Calculated properties

orthorhombic BaSr2ZrO5 (space group Immm, #71) by r2SCAN + SOC → r²SCAN bandgap including SOC 3.55 eV